DFT results

According to DD-RSH-CAM, Re on Al's site in rhombohedral LaAlO3 [R-3c] has a r_min(Re–O), charge state q = -2 of 2.12 Å and an off-center distance of the Re dopant, charge state -2 of 0.01 Å.
According to HSE06 hybrid DFT, Re on Ti's site in tetragonal PbTiO3 [P4mm] has a r_min(Re–O), charge state q = +3 of 1.72 Å, an off-center distance of the Re dopant, charge state +3 of 0.24 Å, a r_min(Re–O), charge state q = +2 of 1.70 Å, an off-center distance of the Re dopant, charge state +2 of 0.22 Å, a r_min(Re–O), charge state q = +1 of 1.78 Å and an off-center distance of the Re dopant, charge state +1 of 0.26 Å.